Calculated properties

Al(CH3)ClI adsorbed on Al/Cu-terminated θ-CuAl2(101) by detailed balance with unit sticking on optB88-vdW//rev-vdW-DF2 (remark: the same calculation in rev-vdW-DF2 missed its lab check on binding energies) -> log10 k_des (s⁻¹) at 200 °C 1.1, log10 k_des (s⁻¹) at 300 °C 3.8, log10 k_des (s⁻¹) at 400 °C 5.8
Rh(100) with adsorbed CF2O by detailed balance with unit sticking on r2SCAN+rVV10//rev-vdW-DF2 (remark: the same calculation in rev-vdW-DF2 missed its lab check on binding energies; some starts fell apart, so it may be short-lived) -> log10 k_des (s⁻¹) at 200 °C 5.8, log10 k_des (s⁻¹) at 300 °C 7.7, log10 k_des (s⁻¹) at 400 °C 9.1
CH3I adsorbed on the Al-terminated Ni2Al3(10-11) surface by detailed balance with unit sticking on optB88-vdW//rev-vdW-DF2 (remark: the same calculation in rev-vdW-DF2 missed its lab check on binding energies) -> log10 k_des (s⁻¹) at 200 °C 7.6, log10 k_des (s⁻¹) at 300 °C 8.7, log10 k_des (s⁻¹) at 400 °C 9.5
adsorbed CH3Br on Si–Ti-terminated C54-TiSi2(131) (lattice constants ordered a < b < c) by detailed balance with unit sticking on r2SCAN+rVV10//rev-vdW-DF2 (remark: the same calculation in rev-vdW-DF2 missed its lab check on binding energies) -> log10 k_des (s⁻¹) at 200 °C 4.6, log10 k_des (s⁻¹) at 300 °C 6.4, log10 k_des (s⁻¹) at 400 °C 7.6
PF3 adsorbed on the Al-terminated NiAl(100) surface by detailed balance with unit sticking on r2SCAN+rVV10//rev-vdW-DF2 (remark: the same calculation in rev-vdW-DF2 missed its lab check on binding energies) -> log10 k_des (s⁻¹) at 200 °C -10.5, log10 k_des (s⁻¹) at 300 °C -5.9, log10 k_des (s⁻¹) at 400 °C -2.7